Calculated properties

crystal  system  theory  remark  lowest principal value of the static dielectric constant κ  middle eigenvalue of the static dielectric tensor  static relative permittivity ε$_{r}$ (maximum principal value)
perovskite SrZrO3 with 2 N for O and 1 O vacancy in 8 formula units  lowest arrangement found, stress-free, space group P1, pseudocubic axes a ≤ b ≤ c, single domain at 0 K and fixed strain  PBEsol  the same calculation in r2SCAN+rVV10 missed its lab check; the cell is polar, so this may be a frozen ferroelectric's response  30.0  34.7  46.8
perovskite SrHfO3 with 2 In for Hf and 1 O vacancy in 8 formula units  lowest arrangement found, stress-free, space group Pm, pseudocubic axes a ≤ b ≤ c, single domain at 0 K and fixed strain  PBEsol  the same calculation in r2SCAN+rVV10 missed its lab check  22.5  25.6  28.1